Simulation summary

[r2SCAN] MnAl3N4 in P-43m: contrast of the reflectance between polarisations at 555 nm = 0 points
[r2SCAN] GdBiFe2O6 in P21/m: density = 8.14 g/cm³, cohesive energy = 5.37 eV/atom
[r2SCAN] Pb3Cd2O8 in P4332: shear modulus = 22 GPa, Young's modulus = 60 GPa
[r2SCAN] Tl2Ta3NbO11 in C2/c: volume = 13 Å³ per atom
[r2SCAN] PrCu2Ga3 in P6/mmm (remark: 4f moments left out): net moment = 0.0 μB per atom
[PBEsol] TiV3O in P4/mmm: energy of formation = -1.1 eV per atom
[r2SCAN+rVV10] MgZnBe2S4 in I-4: density = 2.83 g/cm³, energy above competing phases = 49 meV/atom, cohesive energy = 4.18 eV/atom
[G0W0@PBEsol] Fe2Pd in I4/mmm: lifetime of electrons at 2 eV by G0W0 from PBEsol = 1.8 fs, inelastic mean free path of electrons at 2 eV by G0W0 from PBEsol = 0.7 nm, inelastic mean free path of electrons at 5 eV by G0W0 from PBEsol = 1.2 nm, lifetime of holes at 2 eV by G0W0 from PBEsol = 2.9 fs, inelastic mean free path of holes at 2 eV by G0W0 from PBEsol = 0.6 nm, ratio of majority to minority electrons' paths at 2 eV by G0W0 from PBEsol = 29.0
[r2SCAN, for the best-conducting or the mean polarisation] La8Ti2Nb2W12O51 in P-3, wavelength: 633, thickness: 10: energy of the lowest plasmon for the best-conducting or the mean polarisation = 1.96 eV
[r2SCAN, from the Fermi surface] Tm11S15 in C2/m: mean plasma frequency = 2.53 eV
[r2SCAN] Ca6La6ScGa6Al6Hf6SbO48 in P1: bulk modulus = 137 GPa
[HSE06+D3] Rb2Na2Sn2Sb2BrCl in P-3m1: energy of formation = -1.0 eV per atom
[r2SCAN+rVV10, for the best-conducting or the mean polarisation] NaSc3S4 in R-3m: energy of the lowest plasmon for the best-conducting or the mean polarisation = 1.90 eV
[an optimally tuned hybrid (PBE-based)] Zn2GeS4 in I-4: tuned share of exact exchange at short range = 28.5 %, spread of the Wannier function that it's tuned on = 2.04 Å²
[r2SCAN with independent particles and HSE06's gap, at long wavelengths] Cu2GeSiHI3 in P3m1: long-wave birefringence by independent particles = 0.026, long-wave refractive index by independent particles = 2.53
[PBEsol] V2NH in P-3m1: volume = 8 Å³ per atom
[r2SCAN] CsCl-type MgRh in Pm-3m: bulk modulus = 129 GPa
[r2SCAN+rVV10] Ba2Y9P8 in R-3m: volume = 27 Å³ per atom
[HSE06] Sr2BC3O5N3 in R3: volume = 12 Å³ per atom
[r2SCAN] ScTcC2 in P63/mmc: density = 6.50 g/cm³, cohesive energy = 6.80 eV/atom, states at Fermi level = 0.083 per eV per atom
[r2SCAN] K3CuSn4(110) surface in Pmmn (remark: may be polar): surface energy = 0.3 J/m²
[r2SCAN+rVV10] Sr6Ca2YO9 in P-31m: energy of formation = -3.1 eV per atom
[r2SCAN] NiAlGe in F-43m: density = 6.02 g/cm³, energy above competing phases = 30 meV/atom, cohesive energy = 4.46 eV/atom, states at Fermi level = 0.33 per eV per atom
[r2SCAN] wurtzstannite Cu2ZnGeS4: lattice thermal conductivity in its best direction at 300 K by the Boltzmann equation in r2SCAN = 9.33 W/(m K)